{"formula": "SiH2/TiN(100) adsorption system with a bare substrate", "case": "coverage 0.86 per nm², intact", "xc": "vdW-DF2", "shortest Si_ads–N_surf bond distance [angstrom]": 1.85}
{"formula": "non-crystalline In-Zn oxide of metal composition In:Zn = 1:3", "case": "O atom (neighbours Zn at 1.88 Å (which has 3 O), Zn at 1.95 Å (4 O), Zn at 1.99 Å (4 O), Zn at 2.00 Å (4 O); 3.8 Å from the defect) at an O vacancy holding one H (charge -1; as H on metal; the missing O was bonded to 3 In and 1 Zn; nearest metals In at 1.7 Å, Zn at 2.0 Å, Zn at 2.2 Å, Zn at 2.7 Å and Zn at 3.0 Å)", "xc": "HSE06 ΔSCF on r2SCAN geometries", "remark": "not checked against measurements; a learned potential made the glass; it may ionize in a larger cell; metals trap two of the electrons, and in HSE06 such forms are almost never as stable as charge +1; without the cell's charged background, about 0.2 eV higher per unit of positive charge", "E_B(O 1s) − ⟨E_B(O 1s, defect-free film)⟩ [eV]": 0.77}
{"formula": "amorphous Al2O3 surface bearing 7.2 OH groups per nm²", "case": "reaction O-H* + Mo(cht)(CO)3 → O-Mo(CO)3(cht·H)* (Mo(cht)(CO)3 = tricarbonyl(cycloheptatriene)molybdenum), 1.11 nm² cell, gas at 10 Pa", "xc": "transition-state theory on r2SCAN+rVV10", "remark": "this method missed its lab check on sticking probabilities; a lower path may exist; includes a surface proton's move; one patch of a glass that a learned potential made; the product can fall back, so it assumes a further step that takes 1 s; the slab has a lower form; with estimated vibrations", "base-10 logarithm of the per-site net rate in s⁻¹ at 150 °C, assuming no competing reactions": -9.7, "base-10 logarithm of the per-site net rate in s⁻¹ at 250 °C, assuming no competing reactions": -10.8, "base-10 logarithm of the per-site net rate in s⁻¹ at 350 °C, assuming no competing reactions": -11.5, "base-10 logarithm of the per-site net rate in s⁻¹ at 450 °C, assuming no competing reactions": -12.0}
{"formula": "Si dangling bond (backed by three Si) near the interface of HfO2/SiO2 on Si(001) (model 2)", "case": "0.6 Å into the Si from interface 1, the upper (001) face of Si against SiO2, total charge 0, reaction: Si• + H2 → Si-H + H", "xc": "RPBE", "remark": "one path at one site in one model; the end is hardly a minimum; the products have a lower arrangement; the same calculation in HSE06 missed its lab check", "final-state energy, E_FS, with the bare neutral dangling bond and H2 in the gas phase as the energy zero [eV]": 1.35}
{"formula": "adsorbed AlF on the (211) surface of iridium", "case": "1.09 nm² cell", "xc": "RPBE//rev-vdW-DF2", "remark": "not checked against measurements", "E_ads per adsorbate at 16.4 nm⁻² (average, negative = bound) [eV]": -2.75}
{"formula": "HfTe3", "sg": "P21/m", "case": "r2SCAN structure, axes b < a < c", "xc": "r2SCAN + Boltzmann transport with a constant mean free path", "remark": "this method missed its lab check; without dispersion, so weakly bound layers or chains may lie too far apart; so anisotropic that a polycrystal's value can lie far from the mean; numerically unsure, as it hardly conducts in one direction", "direction-averaged ordinary low-field Hall coefficient R_H at 295 K (negative for electrons) [×10⁻¹⁰ m³/C]": -15.6}
{"formula": "Ti2Rh", "sg": "I4/mmm", "case": "r2SCAN structure", "xc": "PBEsol + Boltzmann transport with a constant mean free path", "remark": "not checked against measurements", "Δρ_⊥/ρ_0 (orbital, averaged over three axes, Bλ = 100 T·nm) [%]": 0.45, "Δρ_⊥/ρ_0 (orbital, averaged over three axes, Bλ = 1000 T·nm) [%]": 20, "orbital Δρ_∥/ρ_0 averaged over three axes at Bℓ = 100 T·nm [%]": 0.23, "orbital Δρ_∥/ρ_0 averaged over three axes at Bℓ = 1000 T·nm [%]": 11}
{"formula": "zinc-blende GaAs", "sg": "F-43m", "case": "Ni on the Ga site (Ni_Ga)", "xc": "r2SCAN with HSE06 band edges", "remark": "spin-orbit coupling matters here, and is left out; less sure for a partly filled d or f shell; this method missed its lab check", "acceptor ionization energy (0/-) [eV]": 0.45, "(0/-) level's depth below the conduction band minimum [eV]": 0.91, "observed": "GaAs (F-43m): defect level above the valence band 0.21 eV (for Ni, acceptor, deep)"}
{"formula": "Sn_Se defect in a free-standing 2H-MoSe2 monolayer", "xc": "rev-vdW-DF2", "remark": "such values missed their lab check", "(+/0) level relative to the valence band maximum [eV]": 0.08, "donor ionization energy (+/0) [eV]": 1.41, "(+1/0) charge transition level relative to the vacuum level [eV]": -5.45, "acceptor ionization energy (0/-) [eV]": 0.99, "(0/-) level's depth below the conduction band minimum [eV]": 0.50, "(0/-1) charge transition level relative to the vacuum level [eV]": -4.54}
{"formula": "LuNi4B", "sg": "P6/mmm", "xc": "r2SCAN + Boltzmann transport", "remark": "this method missed its lab check", "a-axis phonon-limited resistivity at 673 K [micro-ohm cm]": 64.1, "phonon-limited electrical resistivity along c at 673 K [micro-ohm cm]": 25.3, "direction-averaged phonon-limited resistivity at 673 K [micro-ohm cm]": 42.4}
{"formula": "the gas-phase dissociation Al(SiMe3)Cl⁺ (rearranged) → Al(SiMe3) + Cl⁺", "xc": "ωB97M-V//ωB97X-D3(BJ)", "remark": "not checked against measurements; unsure, as CCSD(T) disagrees", "dissociation energy at 0 K [eV]": 11.33}
{"formula": "an isolated pair of neutral N and Ta atoms", "case": "lowest electronic state found, relative to the separate atoms", "xc": "scalar-relativistic Hartree-Fock", "remark": "not checked against measurements", "V(r = 0.5 Å) [eV]": 764.5, "V(r = 0.6 Å) [eV]": 422.9, "V(r = 0.7 Å) [eV]": 238.7}
{"formula": "non-crystalline In-Ga oxide of metal composition In:Ga = 3:1", "case": "O atom (bonded to 4 In; 3.62 Å from the defect) at an O vacancy holding two H (charge 0; as two H on metals; the missing O was bonded to 3 In; nearest metals In at 1.9 Å, In at 2.1 Å, In at 2.1 Å, In at 3.7 Å and In at 3.7 Å)", "xc": "HSE06 on r2SCAN geometries", "remark": "such values missed their lab check; a learned potential made the glass", "oxygen-17 quadrupolar coupling C_Q [MHz]": 3.20}
{"formula": "amorphous SiOC (9 at.% C, no H, modeled as Si42C10O64)", "case": "one NO molecule, at one cell's bottleneck, in a ring of 9 Si and 9 O atoms, centred 2.42 Å from the nearest atom of the undisturbed glass, closest contact N to O 2.52 Å", "xc": "r2SCAN on r2SCAN+rVV10 geometries", "remark": "not checked against measurements; the glass is a bond-switching model; the search can miss sites where the gas takes an electron or reacts", "permeation activation energy E_P (maximum along the most favorable pathway through the glass, measured from the free gas) [eV]": 0.33, "diffusion energy barrier ΔE_diff (top of the easiest pathway through the glass, with the lowest-energy site as zero) [eV]": 0.46}
{"formula": "ordered Hf0.5Zr0.5O2", "sg": "Pc", "case": "Ge on the Hf site (Ge_Hf), polar orthorhombic phase, Hf and Zr in alternate (001) planes, charge +1, spin 1/2, about C1 symmetry, nucleus: Hf with 7 O at 2.09 to 2.25 Å, 3.7 Å from the atom with the most spin", "xc": "DFT-HSE06", "remark": "the isotropic part lacks core polarization", "A_iso(¹⁷⁷Hf) [MHz]": -7.84, "dipolar ¹⁷⁷Hf hyperfine coupling constant T (A∥ = a_iso + 2T) [MHz]": 0.21}
{"formula": "isolated neutral Mn–Pt atom pair", "case": "lowest electronic state found", "xc": "scalar-relativistic r2SCAN", "HOMO level at 1.3 Å separation [eV]": -3.12, "HOMO level at 1.4 Å separation [eV]": -4.25, "HOMO level at 1.5 Å separation [eV]": -4.35, "HOMO level at 1.6 Å separation [eV]": -4.42, "HOMO level at 1.8 Å separation [eV]": -4.57, "HOMO level at 2 Å separation [eV]": -4.69}
{"formula": "Ni2Al3", "sg": "P-3m1", "case": "(0001) slab, outer planes as cut: Ni/Al/Ni/Al at depths of 0.0/0.7/1.4/2.4 Å, axes: 4.0 × 4.0 × 4.9 Å", "xc": "r2SCAN+rVV10//rev-vdW-DF2", "remark": "not checked against measurements", "E_vac − E_F [eV]": 4.71}
{"formula": "wurtzite-type AlN with zinc substituted on 25% and zirconium on 25% of the cation sites", "case": "stress-free, one quasi-random Al24Zn12Zr12N48 cell, single domain", "xc": "DFT-HSE06", "remark": "not checked against measurements", "e33 piezoelectric coefficient [C/m²]": 2.75, "e31 piezoelectric coefficient [C/m²]": -0.54, "e15 piezoelectric coefficient [C/m²]": -0.27, "effective thin-film piezoelectric coefficient e31,f [C/m²]": -2.25}
{"formula": "amorphous In-Ga-Zn-O (In:Ga:Zn = 1:1:2)", "case": "O atom (bonded to 1 In and 2 Zn; 3.13 Å from the defect) at interstitial H (charge -1; as H on metal; nearest metals Zn at 1.7 Å, Zn at 1.7 Å, Zn at 2.7 Å, In at 2.9 Å and Zn at 3.0 Å)", "xc": "HSE06 on r2SCAN geometries", "remark": "such values missed their lab check; a learned potential made the glass; usually not the lowest form at this charge", "oxygen-17 quadrupolar coupling C_Q [MHz]": 5.15}
{"formula": "reaction Mo(Cp)* → Mo(cyclo[CCHCHCHCH])* + H* on Mo/N-terminated β-Mo2N(001)", "xc": "rev-vdW-DF2", "remark": "this method puts whole depositions too far uphill", "ΔE of reaction with adsorbates at infinite separation [eV]": -0.02}
{"formula": "3C-SiC", "sg": "F-43m", "case": "Zn on C's site, charge +4, Zn relaxed off the site, like an interstitial beside a vacancy, no free-carrier scattering, 1e20 defects/cm³", "xc": "HSE06 (partly with r2SCAN force constants) + T-matrix and Boltzmann transport", "remark": "the same calculation in r2SCAN missed its lab check on dopants that give free carriers; the defect's scattering is probably a little low; from a small supercell, whose images affect the defect strongly", "average inverse relaxation time for phonon-defect scattering at 2 THz [ns⁻¹]": 1.2, "average inverse relaxation time for phonon-defect scattering at 3 THz [ns⁻¹]": 66, "average inverse relaxation time for phonon-defect scattering at 4 THz [ns⁻¹]": 170, "average inverse relaxation time for phonon-defect scattering at 6 THz [ns⁻¹]": 110, "average inverse relaxation time for phonon-defect scattering at 8 THz [ns⁻¹]": 190, "average inverse relaxation time for phonon-defect scattering at 12 THz [ns⁻¹]": 140}
{"formula": "the aqueous cleavage of the Si-O bond of SiF3-OSi(OH)3 (a cluster model of SiO2) by water (helped by HF)", "case": "3 further explicit waters, etchant at 1 mol/L, associative path", "xc": "r2SCAN-D4/SMD//B3LYP-D4", "remark": "this method missed its lab check; in ωB97M-V/SMD it lies below a neighboring minimum, so is no barrier from that side", "Gibbs free energy change from the isolated reactants to the second transition state (involving 2 H transfers) at 25 °C [kJ/mol]": 3.6, "Gibbs free energy change at 25 °C from the isolated reactants to the third transition state (transfer of hydrogen) [kJ/mol]": 20.0}
{"formula": "Na2AuSn3", "sg": "P63/mmc", "case": "r2SCAN structure", "xc": "r2SCAN + SOC + Boltzmann transport with a constant relaxation time", "remark": "the same calculation in r2SCAN missed its lab check on Hall coefficients for a constant mean free path; the mean Hall coefficient's sign depends on the scattering that is assumed", "ordinary Hall coefficient for B ∥ a and ω_cτ ≪ 1 at 295 K (R_H < 0 for electrons) [×10⁻¹⁰ m³/C]": 8.68, "ordinary Hall coefficient R_0 in the low-field limit (T = 295 K, H ∥ c, negative for electrons) [×10⁻¹⁰ m³/C]": 41.6, "direction-averaged ordinary low-field Hall coefficient R_H at 295 K (negative for electrons) [×10⁻¹⁰ m³/C]": 19.7}
{"formula": "WF6 on p(2×1)-O/W(110), 0.5 ML O in threefold hollows", "case": "coverage 0.88 per nm², intact", "xc": "r2SCAN+rVV10", "substrate deformation energy E_def,sub [eV]": 0.50, "adsorbate deformation energy [eV]": 2.84, "interaction energy of the strained adsorbate and surface in the distortion/interaction analysis [eV]": -3.99, "E_ads,nl (nonlocal dispersion part of the adsorption energy) [eV]": -0.53}